DFT results

hexagonal Al3AgCa3Ge2 (space group P-62m, hexagonal) was studied in r2SCAN, where its interband ε2 (0.5 eV) equals 7.5, its interband ε2 (0.75 eV) equals 10, its interband ε2 (1 eV) equals 18, its interband ε2 (1.25 eV) equals 38, its interband ε2 (1.5 eV) equals 31 and its interband ε2 (2 eV) equals 31.
orthorhombic PdCa4 (space group Ibam, orthorhombic) was studied in r2SCAN, where its interband ε2 (0.5 eV) equals 97, its interband ε2 (0.75 eV) equals 49, its interband ε2 (1 eV) equals 24, its interband ε2 (1.25 eV) equals 13, its interband ε2 (1.5 eV) equals 7.9 and its interband ε2 (2 eV) equals 3.3.